First-principles data

At the rev-vdW-DF2 level, a (11-20)-oriented surface of AlB2-type lutetium diboride [P6/mmm] (thickness t = 8.0 Å) shows a calculated band-gap energy of 0.00 eV.